Simulation summary

crystal, space group, system, theory, remark, result
the reaction CH3C(N)NC(CH2)CH2* → CH2C(CH2)N* + CH3CN* on Cu(111), -, -, harmonic transition-state theory on r2SCAN+rVV10//rev-vdW-DF2, the same calculation in rev-vdW-DF2 missed its lab check on barriers, "log10(k_1/s⁻¹), forward step, T = 200 °C 0.7; log10(k_1/s⁻¹), forward step, T = 300 °C 2.9; log10(k_1/s⁻¹), forward step, T = 400 °C 4.5; log10 of the reverse rate coefficient in s⁻¹ per surface site at 300 °C, for unit coverages of the reacting species 8.9"
corundum (Al₂O₃), -, "substitutional C on the O site (C_O), charge -1, spin 1/2, about C2 symmetry, nucleus: O with 4 Al at 1.85 to 1.96 Å, 2.73 Å from the atom with the most spin, mean of 2 alike", hybrid DFT (HSE06), -, isotropic hyperfine interaction with the oxygen-17 nucleus -30.8 MHz; anisotropic ¹⁷O hyperfine coupling constant b (A∥ = a + 2b) -5.58 MHz; ¹⁷O quadrupolar coupling constant C_Q 2.32 MHz; EFG asymmetry parameter η 0.45; net unpaired spin inside the atomic Voronoi polyhedron 0.040 electrons; integrated s spin density inside the atomic PAW sphere 0.004 electrons
elementary step Ir(CH₃C(O)CHC(CH₂)O)* ⟶ Ir* + CH₃C(O)CHC(CH₂)O* on Al/Ir-terminated IrAl(110), -, -, optB88-vdW//rev-vdW-DF2, this method puts whole depositions too far uphill, "reaction energy relative to isolated adsorbed species, without coadsorbate interactions 0.04 eV"
Ni-doped antipolar orthorhombic Pbca HfO₂ with 3.12% Ni on the cation sites and 1.56% charge-compensating O vacancies on the O sites, -, "zero stress, one Hf₃₁NiO₆₃ special quasirandom structure (SQS)", HSE06 on r2SCAN+rVV10 geometries, not checked against measurements, E − E_Pca2_1 -5.3 meV per formula unit
rutile GeO₂, -, "substitutional As on the Ge site (As_Ge), defect charge of +1", DFT (r2SCAN), -, As displacement from the ideal lattice site 0.00 Å
ligand redistribution AlH(CH₃)₂(g) + BCl₃(g) → AlH(CH₃)Cl(g) + BCl₂CH₃(g), -, -, r2SCAN-D4//ωB97X-D3(BJ), not checked against measurements, enthalpy of reaction at 298 K -109.3 kJ mol⁻¹
low-density amorphous structure of InGaZnO₄ at 5.53 grams per cubic centimetre, -, "Zn atom (bonded to 4 O at 1.94 to 2.14 Å), melt-quench model no. 5, without defects", DFT (r2SCAN), such values missed their lab check; a learned potential made the glass, ⁶⁷Zn quadrupolar coupling constant C_Q -19.3 MHz; EFG asymmetry parameter η 0.67
amorphous HfO₂ with 6.7×10¹⁴ OH/cm², -, "reaction O-H* + Hf(OtBu)4 → O-Hf(OtBu)3* + tBuOH (Hf(OtBu)4 = tetrakis(tert-butoxo)hafnium) at a full inhibitor layer of butanethiol (bound by BuSH + OH* → C4H9S* + H2O; 3.3 per nm²), less one molecule per cell,, supercell area 1.19 nm², p_gas = 10 Pa", transition-state theory on optB88-vdW//r2SCAN+rVV10, not checked against measurements; an unconfirmed saddle; one patch of a glass that a learned potential made; with estimated vibrations, log10(k_−1/s⁻¹) for the reverse step at 250 °C 11.6; log10 of the reaction probability per impingement at T = 250 °C -0.9
"bare Ru(0001) versus methylated amorphous SiO2 (a model of SiOCH), with 2.8 Si-CH3 and 1.4 OH per nm²", -, "initial uptake of dicarbonyl(cyclopentadienyl)(ethyl)ruthenium after the inhibitor acetylacetone (enol) (100 Pa; a layer with a one-molecule gap in each cell wherever it stays), precursor at 10 Pa", transition-state theory on rev-vdW-DF2//r2SCAN+rVV10 (no better than guessing on published processes), "this method missed its lab check on sticking probabilities; first steps on ideal surfaces, not a film's selectivity; one patch of a glass that a learned potential made; the slab may have a lower form; this approach missed its lab check on selectivity; uptake on Ru(0001) may be too high", decadic logarithm of the uptake rate ratio r(Ru(0001))/r(SiOCH) at 150 °C 12.4; decadic logarithm of the uptake rate ratio r(Ru(0001))/r(SiOCH) at 250 °C 8.9; decadic logarithm of the uptake rate ratio r(Ru(0001))/r(SiOCH) at 350 °C 6.9
gas-phase reaction AlH(CH3)2 → Al(CH3)2 + H, -, -, a collision-limit estimate on ωB97M-V//PBE0-D3(BJ) with Lindemann falloff, not checked against measurements, "log k upper limit (base 10, k in s⁻¹) at 300 °C and 100 Pa N₂ -16.8"
zinc-blende SiGe, F4̄3m, "substitutional Cu on the Si site (Cu_Si), an ordered alloy, charge -2, spin 1/2, about Cs symmetry, nucleus: Si with 4 Ge at 2.40 to 2.41 Å, 6.12 Å from the atom with the most spin, mean of 2 alike", DD-PBE0 on HSE06 geometries, -, net unpaired spin inside the atomic Voronoi polyhedron 0.013 electrons
layered hexagonal (held flat) GaN with Gd on 8.33% of the cation sites, -, "clamped to the wurtzite phase's (0001) plane at +1% biaxial strain, one quasi-random Ga44Gd4N48 cell", DFT-PBEsol, the same calculation in HSE06 missed its lab check; 4f levels left out, theoretical electronic band gap (counting any defect levels) 1.60 eV